ωB97M-V//ωB97X-D3(BJ) run on gaseous ReS3⁺, singlet, cation of: rhenium trisulfide finished: S–T gap E_triplet − E_singlet (without ZPVE) = 0.16 eV
r2SCAN+rVV10 run on amorphous Si3N4 with 4.3 NH2 and 4.3 NH per nm², carrying the product of Ru(chd)(CO)3 → Ru(chd)(CO)2* + CO, H2 adsorbed, 1.16 nm² cell (remark: one patch of a glass that a learned potential made; the slab has a lower form) finished: minimum H(molecule)–N(surface) distance = 2.70 Å, total Bader charge of the adsorbed molecule = -0.01 e
B2GP-PLYP-D3(BJ)//ωB97X-D3(BJ) run on the gas-phase dissociative electron attachment e⁻ + SnOI2 → SnOI⁻ + I (remark: not checked against measurements) finished: Eth (thermochemical, 0 K) = -1.50 eV
GGA-PBEsol run on wurtzite GaN with B on 8.33% of the cation sites, (0001) film at -3% biaxial strain, one quasi-random Ga44B4N48 cell (remark: not checked against measurements) finished: √(C33^D/ρ) = 8.46 km/s
PBE0-D3(BJ)//ωB97X-D3(BJ) run on gas-phase dissociative ionization e⁻ + SeCl(NHMe) → SeCl⁺ + NHMe + 2 e⁻ (remark: not checked against measurements) finished: Eth (thermochemical, 0 K) = 11.73 eV
DD-RSH-CAM run on ZnTe (F-43m), Ru on Zn's site (remark: spin-orbit coupling matters here, and is left out; less sure for a partly filled d or f shell; a charge may not be stable) finished: (2+/+) thermodynamic transition level above the valence band edge = 0.04 eV, (2+/+) thermodynamic transition level below the conduction band edge = 2.77 eV
r²SCAN run on amorphous In-Zn oxide (In:Zn = 1:3), Zn atom (bonded to 4 O at 1.94 to 2.02 Å) (the 2nd highest in coupling of 3 such), defect-free, quenched sample 4 (remark: such values missed their lab check; a learned potential made the glass) finished: ⁶⁷Zn NQCC (C_Q) = 16.2 MHz, quadrupole asymmetry parameter η = 0.89
ωB97M-V/SMD//B3LYP-D4 with no outer waters run on aqueous conversion of [TiO(C3H2O4)(OH)2]²⁻ (distorted square pyramidal, singlet, ligand bound by 2 carboxyl O) to [Ti(C3H2O4)(OH)4]²⁻ (trigonal bipyramidal, singlet, ligand bound by 1 carboxyl O), balanced by liquid water; ligand, in any protonation state: malonate (remark: not checked against measurements) finished: Gibbs energy change under standard-state conditions at 25 °C = 23.0 kJ mol⁻¹
GGA-PBEsol run on (021) twin boundary in m-ZrO2 (remark: from thin grains and few k-points, so it can be tenths of an eV off; a lower structure may exist; may depend on the cell's size) finished: energy of the highest occupied state relative to the bulk valence-band top = -0.11 eV, lowest empty level relative to the bottom of the bulk conduction band = 0.09 eV
LDA run on Se-doped wurtzite ZnO (2.08% anion substitution), stress-free, Zn48O47Se cell, single domain (remark: not checked against measurements) finished: stiffness tensor element c11 = 216 GPa, stiffness tensor element c12 = 135 GPa, stiffness tensor element c13 = 120 GPa, stiffness tensor element c33 = 234 GPa, stiffness tensor element c44 = 37 GPa
transition-state theory on optB88-vdW//r2SCAN+rVV10 run on bare Mo(110), reaction MoCl5 → MoCl4* + Cl* at a full inhibitor layer of aniline (bound by aniline → C6H6N* + ½ H2; 2.6 per nm²), less one molecule per cell,, 1.54 nm² cell, gas at 10 Pa (remark: not checked against measurements; an upper limit; with estimated vibrations) finished: log10 of the reaction probability at 400 °C = 0.0
PW6B95-D3(BJ)//ωB97X-D3(BJ) run on gas-phase reaction Hf(CH3)2Cp2 + Si(OH)2(OSiH3)2 → Hf(OSi(OH)(OSiH3)2)(CH3)Cp2 + CH4, second reactant: a molecular model of a geminal silanol; surface modeled: silica (remark: not checked against measurements) finished: ΔH of reaction at 298 K = -213.0 kJ mol⁻¹
r2SCAN on r2SCAN+rVV10 geometries run on T-phase (P42/nmc) Hf0.5Zr0.5O2 (110) film with 6 layers of metal ions and vacuum on both sides, indexed on a 3.6 × 3.6 × 5.2 Å cell, Hf and Zr in alternate planes, with 1 × (O replaced by NH) on each face per 26 Å² cell (remark: not checked against measurements) finished: relative energy of the parent bulk polymorph, referenced to bulk monoclinic P21/c = 114.1 meV per cation
r²SCAN run on a-In–Ga–Zn–O with cation ratio In:Ga:Zn = 2:1:2, In atom (bonded to 5 O; to 6 O without the defect; 2.69 Å from the defect) at an O vacancy (charge +2; the missing O was bonded to 1 In and 2 Ga; nearest metals Ga at 2.6 Å, In at 2.7 Å, Ga at 2.8 Å, Zn at 3.3 Å and Ga at 3.3 Å) (remark: not checked against measurements; a learned potential made the glass; without the cell's charged background, about 0.2 eV higher per unit of positive charge; with the core hole its sign may differ) finished: initial-state chemical shift of the In 1s binding energy from its mean in the defect-free film = 0.11 eV, initial-state In 1s core-level binding energy shift relative to the same atom in the defect-free structure = 0.07 eV
RPBE//rev-vdW-DF2 run on splitting of chemisorbed CH2N into adsorbed CH2 and a nitrogen adatom on Si-terminated NiSi2(111) finished: reaction barrier measured from the adsorbed reactant = 1.85 eV
transition-state theory on HSE06-D3(BJ)//r2SCAN+rVV10 run on amorphous Ta2O5 surface bearing 4.7 OH groups per nm², reaction O-H* + Hf(NMe2)4 → O-Hf(NMe2)3* + HNMe2 (Hf(NMe2)4 = tetrakis(dimethylamido)hafnium) at a full inhibitor layer of butanethiol (bound by BuSH + OH* → C4H9S* + H2O; 3.1 per nm²), less one molecule per cell,, 1.27 nm² cell, gas at 10 Pa (remark: not checked against measurements; an upper limit; one patch of a glass that a learned potential made; the slab has a lower form; with estimated vibrations) finished: log10 of the reaction probability at 250 °C = 0.0
rev-vdW-DF2 run on elementary step CH3C(C)CH3* + * → CH3C(C)CH2* + H* on Ni(111) finished: r(C···H) of the scissile bond in the transition structure = 1.54 Å, absolute value of the transition-state imaginary frequency, frozen slab = 995 cm-1, net charge on the adsorbate at the saddle point (Bader partitioning) = -0.48 e, ΔE_ZPE‡ for the forward reaction = -0.17 eV
transition-state theory on HSE06-D3(BJ)//r2SCAN+rVV10 run on silanol-terminated SiO2(101) in the α-cristobalite structure, αOH = 4.9 OH/nm² (single silanols only), reaction O-HfI3* + H2S → O-HfI2(SH)* + HI (co-reactant's ligand exchange; following O-H* + HfI4 → O-HfI3* + HI; the grafted Hf is bonded to one O and one OH of the surface), 1.63 nm² cell (remark: r2SCAN+rVV10 missed its lab check on barriers; the products lie above the transition state) finished: log10(rate/s⁻¹) per free site from the gas at 1 Torr, 100 °C = -3.7, log10(rate/s⁻¹) per free site from the gas at 1 Torr, 200 °C = -2.6, log10(rate/s⁻¹) per free site from the gas at 1 Torr, 300 °C = -2.0, log10(rate/s⁻¹) per free site from the gas at 1 Torr, 400 °C = -1.5, log10 k (s⁻¹) for barrier crossing from the adsorbed state, 100 °C = -1.1, log10 k (s⁻¹) for barrier crossing from the adsorbed state, 200 °C = 1.5
r²SCAN run on InGaZnO4 (P2/m), P on O's site, Ga and Zn ordered in rows, charge +1, on the O site with 2 Ga at 1.90 Å and 2 Zn at 1.99 to 2.34 Å (remark: such values missed their lab check) finished: initial-state O 1s BE shift vs. pristine bulk (one atom, 3.4 Å from defect center) = 0.18 eV, initial-state O 1s BE shift vs. pristine bulk (one atom, 3.5 Å from defect center) = 0.22 eV, initial-state O 1s BE shift vs. pristine bulk (one atom, 4.8 Å from defect center) = 0.76 eV
r²SCAN run on interstitial N at the coincidence interface of Al3Sc(111) with Ti-terminated TiN(111), most stable site, one solute atom per 0.87 nm², matched at 1:4 surface cells, rotated by 0°, TiN strained by -3.4% and -3.4% (remark: an idealized interface, with no sites tried inside the TiN) finished: nearest Al neighbor distance of the N solute = 1.96 Å, nearest Ti neighbor distance of the N solute = 2.07 Å, nearest Sc neighbor distance of the N solute = 2.11 Å, smallest N-N spacing around the solute, measured from the solute atom = 2.60 Å, V_Vor(N solute) = 8.6 Å³
ωB97M-V//PBE0-D3(BJ) run on the gas-phase reaction SnMe3(CF3) → SnMe2(CF3) + Me finished: ΔH_diss(298 K) of the bond = 295.9 kJ mol⁻¹, Gibbs energy change on reaction at 298 K and 1 bar = 247 kJ mol⁻¹, Gibbs energy change on reaction at 500 K and 1 bar = 212 kJ mol⁻¹, Gibbs energy change on reaction at 700 K and 1 bar = 177 kJ mol⁻¹
ωB97X-D3(BJ) run on the gas-phase reaction RuO4 + SiF(OH)(OSiH3)2 → RuO3(OSiF(OSiH3)2)(OH), second reactant: a molecular model of a silanol beside a fluoride; surface modeled: silica (remark: a species has a lower, rearranged form) finished: reaction entropy change ΔS at 298 K and a pressure of 1 bar = -181.3 J/(mol K), zero-point vibrational energy contribution to the heat of reaction = 7.7 kJ mol⁻¹
HSE run on 2H-tungsten disulfide (P6_3/mmc), Ni_{W} (remark: a charge may not be stable; a lower state may be missing; this method missed its lab check on levels) finished: E_ZPL (hole capture, initial charge -2) = 1.30 eV, relaxation energy for hole capture in charge state -2 = 0.57 eV, mean phonon energy of the q → q + 1 hole-capture transition with q = -2 = 16 meV, lower limit on the Huang–Rhys factor for hole capture by a center of charge -2 = 36.1, classical activation energy for non-radiative capture of a hole by the defect with charge -2 = 0.24 eV, luminescence band maximum for radiative capture of a hole by the defect with charge -2 = 0.74 eV
rev-vdW-DF2//r2SCAN+rVV10 run on Si(100)-(2×1):F with one F per dimer atom, etch step (*Si)CF3 → *SiF + CF2(g) (CF2 leaving; once the site has reacted with 2 F2; C in place of the reacting Si atom), 1.18 nm² cell (remark: not checked against measurements; may include the relief of strain in an etched pit; other bonds change too) finished: reaction energy (to the adsorbed products, before desorption) = 0.92 eV
r2SCAN+rVV10 run on Pca2₁ Hf0.5Zr0.5O2 with 6.25% Lu on cation sites, compensated by vacancies on 1.56% of O sites, (111) film at 0% biaxial strain, one quasi-random Hf15Zr15Lu2O63 cell finished: mass per unit volume = 8.304 g/cm3, effective frequency of the polar phonons = 305 cm-1
detailed balance with unit sticking on RPBE//rev-vdW-DF2 run on CO2 adsorbed on Mo/N-terminated β-Mo2N(001) (remark: the same calculation in rev-vdW-DF2 missed its lab check on binding energies) finished: log10(k_des/s⁻¹) at 200 °C = 6.6, log10(k_des/s⁻¹) at 300 °C = 8.3, log10(k_des/s⁻¹) at 400 °C = 9.5
r²SCAN run on amorphous In-Ga oxide (In:Ga = 2:1), Ga atom (bonded to 4 O; 3.58 Å from the defect) at an O vacancy (charge 0; the missing O was bonded to 3 In and 1 Ga; nearest metals In at 1.7 Å, In at 2.0 Å, Ga at 2.2 Å, In at 2.7 Å and Ga at 3.3 Å) (remark: not checked against measurements; a learned potential made the glass; includes a lasting rearrangement of the glass; with the core hole its sign may differ) finished: initial-state chemical shift of the Ga 1s binding energy from its mean in the defect-free film = 0.58 eV, initial-state Ga 1s core-level binding energy shift relative to the same atom in the defect-free structure = 0.49 eV
PBE0-D3(BJ)/SMD//B3LYP-D4 with no outer waters run on displacement of 3 H2O from [Ni(H2O)6]²⁺(aq) by C4H5NO4²⁻(aq) to form [Ni(C4H5NO4)(H2O)3](aq), ligand, in any protonation state: iminodiacetate (remark: the same calculation in ωB97M-V/SMD missed its lab check; the method's mean absolute error on like measurements is 8.8 log units) finished: log K for binding at 25 °C = 23.1
LC-ωPBE-D3(BJ)/SMD//B3LYP-D4 with no outer waters run on aqueous conversion of [Ti(C6H4O2)(OH)2(H2O)2] (distorted octahedral, singlet, ligand bound by 2 phenolic O) to [Ti(C6H4O2)(OH)2(H2O)] (trigonal bipyramidal, singlet, ligand bound by 2 phenolic O), balanced by liquid water; ligand, in any protonation state: catecholate (remark: not checked against measurements) finished: Gibbs energy change under standard-state conditions at 25 °C = -1.0 kJ mol⁻¹
B2GP-PLYP-D3(BJ)//ωB97X-D3(BJ) run on the gas-phase ion-pair formation e⁻ + GaH3(NHMe2) → GaH2(NHMe2)⁺ + H⁻ + e⁻ (remark: not checked against measurements) finished: Eth (thermochemical, 0 K) = 8.29 eV
r²SCAN run on a-In–Ga–Zn–O with cation ratio In:Ga:Zn = 5:1:6, O atom (bonded to 1 In, 1 Ga and 1 Zn; 3.61 Å from the defect) at interstitial H (charge -1; as a hydroxyl; nearest metals Zn at 2.1 Å, In at 2.4 Å, Zn at 2.5 Å, Zn at 2.6 Å and Zn at 2.9 Å) (remark: not checked against measurements; a learned potential made the glass; the structure isn't a minimum in HSE06; it may ionize in a larger cell; metals trap two of the electrons, and in HSE06 such forms are almost never as stable as charge +1; includes a lasting rearrangement of the glass; without the cell's charged background, about 0.2 eV higher per unit of positive charge; with the core hole its sign may differ) finished: initial-state chemical shift of the O 1s binding energy from its mean in the defect-free film = -0.12 eV, initial-state O 1s core-level binding energy shift relative to the same atom in the defect-free structure = 0.08 eV
ωB97M-V//ωB97X-D3(BJ) run on gas-phase dissociative electron attachment e⁻ + GeMe2(NH2) → GeMe(NH2)⁻ + CH3 (remark: not checked against measurements) finished: Eth (thermochemical, 0 K) = 1.53 eV